Computed values

crystal & space group & system & functional & longest Ag bond length in the first coordination shell [Å] & average transverse strain [%] \\
\hline
Na4AgAlSn2 & C2/m & +1% uniaxial strain along [001] & GGA-PBEsol & 2.805 & -0.240 \\
AgCu$_5$Sn$_2$ & Pm & [100] axis strained uniaxially by -0.75% & LDA & 2.896 & 0.295 \\